First-principles data

formula  space group  method  result
C12H8BrF3N2O3  P-1, No. 2  r2SCAN+rVV10  E_above_hull 308 meV/atom; cohesive energy (E_coh) 5.02 eV per atom; crystallographic density Dx 2.03 g/cm^3
tungsten sulfoselenide  P-3m1, No. 164  r2SCAN+rVV10  electron effective mass 0.57 m_0
RbF·2H2O  Pmc21, No. 26  r2SCAN+rVV10 shifted to the HSE06 gap  n (E ∥ a, λ = 589 nm) 1.40; refractive index along the b axis at 589 nm 1.39; c-axis refractive index at 589 nm 1.40
SrCuAgSb2  I-4m2, No. 119  r2SCAN+rVV10  real part of the relative permittivity at 633 nm 2.6; Im(ε) at 633 nm 12
Na2TlInCl6  R3  r2SCAN+rVV10  calculated bandgap 3.7 eV
Y2SCl4  C2/c, No. 15  DFT-r2SCAN  electron effective mass for density of states calculations 3.3 m_0; Nc at 300 K 1.5e+20 per cm³; gap to the next-higher conduction band 0.00 eV; effective mass of a hole (m*h) 2.2 m_0; DOS effective mass m*_DOS (holes) 6.7 m_0; NV (300 K) 4.4e+20 per cm³
MnV2Br6  C2/m, No. 12  r2SCAN+U+rVV10  manganese 3d occupation number per atom 5.2; occupied Mn 3d band center relative to the valence band maximum -4.11 eV; vanadium 3d occupation number per atom 3.7; occupied V 3d band center relative to the valence band maximum -0.91 eV; bromine 4p occupation number per atom 5.5; occupied Br 4p band center relative to the valence band maximum -3.27 eV
Ba5SrPd  Immm, No. 71  DFT-r2SCAN  nearest-neighbour bond length d(Ba–Pd) 3.07 Å; nearest-neighbour bond length d(Ba–Sr) 4.41 Å
La2PdS3  C2/c  DFT-HSE06  calculated bandgap 1.7 eV
Sn3Ge  P-4m2  DFT-r2SCAN  V/N 32 A^3/atom
HfSiO4  I41/amd  r2SCAN with spin–orbit coupling  VB spin splitting 0.00 meV; k-linear spin-splitting coefficient of the valence band 0.00 eV Å; conduction-band spin splitting 0.00 meV; conduction-band spin-splitting constant α 0.00 eV Å
CaPd3Au  Imma, No. 74  DFT-r2SCAN  unscreened Drude plasma frequency ħω_p 4.25 eV; lowest principal unscreened plasma frequency 3.37 eV; lowest plasmon energy 8.37 eV; LSPR quality factor −ε′/ε″ (λ = 633 nm) 0.16; opaque-surface solar absorptance α_sol 40 %; visible light transmission (VLT) through a 10 nm film 26 %